formula  symmetry  system  theory  remark  result
the reaction CHCHCCH* + O* → CHCCHC* + OH* on Ru(10-15)  -  -  r2SCAN+rVV10//rev-vdW-DF2  the same calculation in rev-vdW-DF2 missed its lab check  ΔE‡ from the separately adsorbed reactants 1.39 eV
oxidation by aqueous H₂O₂ of the Si–Si bond in silicon modeled as a SiF₃–Si(SiH₃)₃ cluster  -  microsolvated by 3 additional H2O, c(etchant) = 1 mol/L, oxidation in multiple steps  ωB97M-V/SMD//B3LYP-D4  this method missed its lab check  ΔG‡ component at 25 °C from the electronic energy in vacuum -29.6 kJ mol⁻¹; continuum solvation contribution to the Gibbs energy of activation at 25 °C 27.7 kJ mol⁻¹; ZPE part of the Gibbs barrier (25 °C) 1.6 kJ mol⁻¹; thermal enthalpy contribution to the Gibbs free energy of activation at 25 °C -2.0 kJ mol⁻¹; −TΔS‡ at 25 °C 58.2 kJ mol⁻¹
amorphous mixed oxide of indium, gallium and zinc in the atomic proportions 5:1:3  -  O atom (neighbours Zn at 2.07 Å (which has 4 O), In at 2.09 Å (6 O), In at 2.11 Å (6 O), In at 2.20 Å (5 O); 2.5 Å from the defect) at interstitial H (charge -1; as H on metal; nearest metals Zn at 1.7 Å, In at 2.0 Å, In at 3.0 Å, Zn at 3.1 Å and In at 3.5 Å)  HSE06 on r2SCAN geometries  such values missed their lab check; a learned potential made the glass; usually not the lowest form at this charge  ¹⁷O NMR quadrupolar coupling parameter C_Q 1.64 MHz; ηQ 0.86
monoclinic hafnium(IV) oxide  P2₁/c  point defect Taᵢ, in the q = -1 charge state  r²SCAN  -  Bader charge of one Hf atom 4.9 Å from the defect center 2.62 e
a free-standing (011) film of 7 cation layers cut from polar orthorhombic (Pca21) ZrO2  -  polar axis c, bare  r2SCAN on r2SCAN+rVV10 geometries  not checked against measurements; it may have no barrier to the lower form; only metastable  ΔE_vac (P+ surface minus P− surface) -1.64 eV
electron-impact ion-pair formation from gas-phase NbF₄ giving NbF₃⁺ and F⁻  -  -  B2GP-PLYP-D3(BJ)//ωB97X-D3(BJ)  not checked against measurements  thermochemical onset at 0 K 10.64 eV
(Ca, Zr)-codoped w-AlN with Ca on 4.17% and Zr on 4.17% of cation sites  -  fully relaxed Al₄₄Ca₂Zr₂N₄₈ supercell, one special quasi-random structure  HSE  the same calculation in r2SCAN+rVV10 missed its lab check  high-frequency relative permittivity ε∞ perpendicular to c 4.32; electronic dielectric constant along [0001] 4.52
amorphous mixed oxide of indium, gallium and zinc in the atomic proportions 4:1:1  -  O atom (neighbours Ga at 1.90 Å (which has 5 O), In at 2.01 Å (5 O), In at 2.07 Å (6 O)), quenched sample no. 3, free of defects  HSE06 ΔSCF on r2SCAN geometries  not checked against measurements; a learned potential made the glass  O 1s BE shift vs. mean O BE of the defect-free film 0.21 eV
disilicon dinitride oxide  Cmc2₁  N_{O}–Hᵢ pair, charge +1, spin 1/2, about Cs symmetry, nucleus: N with 3 Si at 1.70 to 1.74 Å, 2.74 Å from the atom with the most spin, mean of 2 alike  HSE  -  p-projected spin magnetization within the atom's PAW sphere 0.036 electrons
gas-phase reaction La(Me-amd)3 → La(Me-amd)2 + Me-amd  -  Me-amd: N,N'-dimethylacetamidinato  a collision-limit estimate on PBE0-D3(BJ)  not checked against measurements  upper bound on log10(k∞/s⁻¹) at 200 °C -28.7; upper bound on log10(k∞/s⁻¹) at 300 °C -20.3; upper bound on log10(k∞/s⁻¹) at 400 °C -14.5
LaIr2  Fd-3m  r2SCAN structure  PBEsol + Boltzmann transport with a constant mean free path  not checked against measurements  orbital magnetoresistance with the field perpendicular to the current (three-axis average, field × mean free path = 100 T nm) 3.0 %; orbital magnetoresistance with the field perpendicular to the current (three-axis average, field × mean free path = 1000 T nm) 60 %; orbital Δρ/ρ (B ∥ I, three-axis average, Bℓ = 100 T nm) 0.82 %; orbital Δρ/ρ (B ∥ I, three-axis average, Bℓ = 1000 T nm) 10 %
nickel film strained to the in-plane lattice constant of fcc Co(100)  -  -  rev-vdW-DF2  the same calculation in r2SCAN+rVV10 missed its lab check on wetting; the program warned about an electronic state  Eb per atom at 1 ML vs. free atoms (positive = bound) 5.03 eV
amorphous mixed oxide of indium, gallium and zinc in the atomic proportions 2:1:1  -  Ga atom (bonded to 5 O; 3.48 Å from the defect) at interstitial H (charge +1; as a hydroxyl; nearest metals In at 2.6 Å, Ga at 2.6 Å, In at 2.7 Å, Ga at 2.8 Å and In at 2.8 Å)  LAK on r2SCAN geometries  such values missed their lab check; a learned potential made the glass  ⁷¹Ga quadrupole coupling C_Q (eQV_zz/h) -8.0 MHz
amorphous Si₃N₄ with 4.3×10¹⁴ cm⁻² NH₂ and 4.3×10¹⁴ cm⁻² NH  -  tetrakis(ethylmethylamido)hafnium adsorbed on a full inhibitor layer of acetic acid (bound by AcOH + NH2* → C2H3O2* + NH3; 4.3 per nm²), at a gas pressure of 10 Pa, in a 1.16 nm² simulation cell  transition-state theory on r2SCAN+rVV10  not checked against measurements; crowded by its periodic images; one patch of a glass that a learned potential made; the slab has a lower form; with estimated vibrations  log₁₀ of the equilibrium fractional surface coverage of the undissociated molecule at 250 °C, reactions excluded -7.9
pentatitanium trisilicide  P6₃/mcm  V_Ti–V_Si complex  r²SCAN  not checked against measurements; uses lower magnetic states in which it wasn't relaxed  migration volume ΔVm along [001] -3.6 Å3; Vineyard attempt frequency along c 30 THz; modulus of the saddle-point imaginary phonon frequency for c-axis migration 4.6 THz
Si0.5Ge0.5(100)-(2×1), with one Cl on each dimer atom  -  etch step (*Ge)2(*SiCl)GeCl + HCl(g) → (*Ge)2GeCl2 + *SiHCl (HCl breaking the Ge-Si dimer bond), at the Ge that starts bonded to Cl at 2.16, Ge at 2.44, Ge at 2.45 and Si at 2.47 Å, whose 2.47 Å bond breaks, 1.22 nm² cell  r2SCAN+rVV10  this method missed its lab check on barriers; one random arrangement of the alloy  activation energy Ea with respect to the adsorbed reactant state 1.63 eV; ΔE‡ measured from the separated reactants 1.46 eV; backward barrier 1.39 eV; overall energy barrier (largest rise from any state to a later one) 1.63 eV